* 0.25 ML O(fcc)/Ir(111)-(2×2), surface Ir atom (bonded to 9 Ir, and to Cl of the adsorbate; 1.2 Å below the adsorbate-free surface's top heavy atom; one of 2 alike) beside intact adsorbed WCl5, θ = 0.98 nm⁻²: RPBE ΔSCF on r2SCAN+rVV10 geometries (remark: its lab check passed, but had no case like this; a bond of the surface opens) Ir 4f7/2 core-level binding energy (CLBE, Fermi-level reference, aligned to one measured peak) 60.46 eV, Ir 4f7/2 chemical shift referenced to the substrate's own Ir 4f7/2 line -0.34 eV